r2SCAN+rVV10 predicts that the clean Ir(100) surface after uptake of 10.2 N atoms/nm² (A = 1.18 nm² per surface cell) (remark: a rebuilt layer, which a real surface needn't reach; from a provisional projection) has a back-bond strength as mean ICOHP before modification, Ir–Ir bonds that stay intact at surface Ir bonding to 2 added N of -1.62 eV and a mean ICOHP of the intact Ir–Ir back bonds after modification, for surface Ir bonded to 2 added N of -1.25 eV.